Computed values

- a-InGaZnO4 model prepared by cooling at 3 K/ps, Zn atom (neighbours O at 1.96, 2.09 and 2.18 Å; H at 1.54 Å; nearest metal Ga at 3.07 Å; 1.54 Å from the defect) at interstitial H (charge -1; as H on metal; nearest metals Zn at 1.5 Å, Ga at 2.5 Å, Ga at 2.7 Å, In at 2.9 Å and Ga at 3.0 Å): LAK on r2SCAN geometries (remark: such values missed their lab check; a learned potential made the glass; usually not the lowest form at this charge; includes a lasting rearrangement of the glass) ⁶⁷Zn quadrupole coupling C_Q (eQV_zz/h) -36.5 MHz, quadrupolar asymmetry 0.68
- amorphous InGaZnO_x (In/Ga/Zn molar ratio 2/1/1), Zn atom (bonded to 4 O; 2.56 Å from the defect) at interstitial H (charge -1; as a hydroxyl; nearest metals Ga at 2.3 Å, Ga at 2.4 Å, Zn at 2.6 Å, Zn at 2.6 Å and Zn at 2.6 Å): HSE06 on r2SCAN geometries (remark: such values missed their lab check; a learned potential made the glass; it may ionize in a larger cell; metals trap two of the electrons, and in HSE06 such forms are almost never as stable as charge +1; the sign means little, as η is near 1) ⁶⁷Zn quadrupole coupling C_Q (eQV_zz/h) 17.7 MHz
- amorphous InGaZnO_x (In/Ga/Zn molar ratio 1/4/1), Zn atom (bonded to 4 O at 1.90 to 1.98 Å), pristine structure from quench run 2: r2SCAN with semicore states (remark: such values missed their lab check; a learned potential made the glass) ⁶⁷Zn quadrupole coupling C_Q (eQV_zz/h) 15.1 MHz
- amorphous In-Zn oxide (In:Zn = 1:3), Zn atom (bonded to 4 O; 2.69 Å from the defect) at an O vacancy holding two H (charge 0; as two H on metals; the missing O was bonded to 1 In and 3 Zn; nearest metals Zn at 1.9 Å, Zn at 2.1 Å, Zn at 2.2 Å, In at 2.3 Å and Zn at 3.0 Å): r2SCAN meta-GGA (remark: such values missed their lab check; a learned potential made the glass) ⁶⁷Zn quadrupole coupling C_Q (eQV_zz/h) -21.4 MHz, quadrupolar asymmetry 0.65
- amorphous Ga-Zn oxide (Ga:Zn = 1:2), Zn atom (bonded to 4 O at 1.94 to 2.04 Å), defect-free, quenched sample 1: HSE06 on r2SCAN geometries (remark: such values missed their lab check; a learned potential made the glass) ⁶⁷Zn quadrupole coupling C_Q (eQV_zz/h) 15.0 MHz
- amorphous InGaZnO_x (In/Ga/Zn molar ratio 5/1/6), Zn atom (bonded to 4 O; 3.35 Å from the defect) at interstitial H (charge -1; as H on metal; nearest metals Zn at 1.7 Å, In at 2.0 Å, In at 2.6 Å, Zn at 3.0 Å and Ga at 3.1 Å): LAK on r2SCAN geometries (remark: such values missed their lab check; a learned potential made the glass; usually not the lowest form at this charge) ⁶⁷Zn quadrupole coupling C_Q (eQV_zz/h) 22.2 MHz
- amorphous GaZnO_x (Ga/Zn = 1/5), Zn atom (bonded to 4 O; 3.98 Å from the defect) at an O vacancy (charge +2; the missing O was bonded to 4 Zn; nearest metals Zn at 2.3 Å, Zn at 2.7 Å, Zn at 2.8 Å, Zn at 3.4 Å and Zn at 3.7 Å): r2SCAN meta-GGA (remark: such values missed their lab check; a learned potential made the glass) ⁶⁷Zn quadrupole coupling C_Q (eQV_zz/h) 28.5 MHz, quadrupolar asymmetry 0.40
- amorphous InGaZnO_x (In/Ga/Zn molar ratio 1/3/6), Zn atom (bonded to 4 O; 3.97 Å from the defect) at interstitial H (charge -1; as H on metal; nearest metals Zn at 1.6 Å, Zn at 1.7 Å, Ga at 2.3 Å, Zn at 2.8 Å and In at 3.1 Å): HSE06 on r2SCAN geometries (remark: such values missed their lab check; a learned potential made the glass; usually not the lowest form at this charge) ⁶⁷Zn quadrupole coupling C_Q (eQV_zz/h) -27.4 MHz
- amorphous InGaZnO_x (In/Ga/Zn molar ratio 1/1/2), Zn atom (bonded to 4 O; 2.87 Å from the defect) at interstitial H (charge -1; as H on metal; nearest metals Zn at 1.7 Å, Zn at 1.8 Å, Ga at 2.2 Å, Zn at 2.9 Å and Zn at 3.1 Å): HSE06 on r2SCAN geometries (remark: such values missed their lab check; a learned potential made the glass; usually not the lowest form at this charge; includes a lasting rearrangement of the glass; the sign means little, as η is near 1) ⁶⁷Zn quadrupole coupling C_Q (eQV_zz/h) -22.6 MHz
- amorphous InGaZnO_x (In/Ga/Zn molar ratio 1/1/4), Zn atom (bonded to 4 O at 1.93 to 2.14 Å), pristine structure from quench run 1: HSE06 on r2SCAN geometries (remark: such values missed their lab check; a learned potential made the glass) ⁶⁷Zn quadrupole coupling C_Q (eQV_zz/h) 33.5 MHz
- amorphous In-Ga-Zn oxide (In:Ga:Zn = 1:2:1), Zn atom (bonded to 4 O at 1.96 to 2.10 Å), defect-free, quenched sample 4: r2SCAN meta-GGA (remark: such values missed their lab check; a learned potential made the glass) ⁶⁷Zn quadrupole coupling C_Q (eQV_zz/h) 23.7 MHz, quadrupolar asymmetry 0.40
- amorphous InGaZnO_x (In/Ga/Zn molar ratio 5/1/3), Zn atom (bonded to 4 O at 1.86 to 2.10 Å), pristine structure from quench run 4: HSE06 on r2SCAN geometries (remark: such values missed their lab check; a learned potential made the glass) ⁶⁷Zn quadrupole coupling C_Q (eQV_zz/h) -29.5 MHz
- amorphous InGaZnO_x (In/Ga/Zn molar ratio 2/1/2), Zn atom (bonded to 4 O; 3.05 Å from the defect) at interstitial H (charge +1; as a hydroxyl; nearest metals Zn at 2.5 Å, Zn at 2.6 Å, In at 2.8 Å, Zn at 2.9 Å and Zn at 3.0 Å): HSE06 on r2SCAN geometries (remark: such values missed their lab check; a learned potential made the glass) ⁶⁷Zn quadrupole coupling C_Q (eQV_zz/h) 18.6 MHz
- amorphous In-Ga-Zn oxide (In:Ga:Zn = 1:3:2), Zn atom (bonded to 6 O; to 4 O without the defect; 3.70 Å from the defect) at an O vacancy (charge +2; the missing O was bonded to 1 In, 1 Ga and 1 Zn; nearest metals Zn at 1.7 Å, Ga at 2.0 Å, In at 2.3 Å, Ga at 2.6 Å and Ga at 2.8 Å): HSE06 on r2SCAN geometries (remark: such values missed their lab check; a learned potential made the glass) ⁶⁷Zn quadrupole coupling C_Q (eQV_zz/h) 23.0 MHz
- amorphous InZnO_x (In/Zn = 1/5), Zn atom (bonded to 4 O; 2.67 Å from the defect) at an O vacancy holding one H (charge +1; as H on metal; the missing O was bonded to 1 In and 4 Zn; nearest metals Zn at 1.8 Å, Zn at 2.2 Å, In at 2.2 Å, Zn at 2.6 Å and Zn at 2.7 Å): HSE06 on r2SCAN geometries (remark: such values missed their lab check; a learned potential made the glass) ⁶⁷Zn quadrupole coupling C_Q (eQV_zz/h) -17.1 MHz
- amorphous InGaZnO_x (In/Ga/Zn molar ratio 3/1/2), Zn atom (bonded to 4 O and 1 H; to 4 O without the defect; 2.16 Å from the defect) at interstitial H (charge -1; as H on metal; nearest metals Ga at 1.7 Å, In at 1.9 Å, Zn at 2.2 Å, Ga at 3.0 Å and In at 3.4 Å): LAK on r2SCAN geometries (remark: such values missed their lab check; a learned potential made the glass; the structure isn't a minimum in HSE06; usually not the lowest form at this charge) ⁶⁷Zn quadrupole coupling C_Q (eQV_zz/h) 24.4 MHz
- amorphous GaZnO_x (Ga/Zn = 1/1), Zn atom (bonded to 4 O; 2.40 Å from the defect) at interstitial H (charge +1; as a hydroxyl; nearest metals Zn at 2.4 Å, Zn at 2.4 Å, Zn at 2.5 Å, Ga at 2.6 Å and Ga at 2.7 Å): r2SCAN meta-GGA (remark: such values missed their lab check; a learned potential made the glass; includes a lasting rearrangement of the glass) ⁶⁷Zn quadrupole coupling C_Q (eQV_zz/h) -14.9 MHz, quadrupolar asymmetry 0.48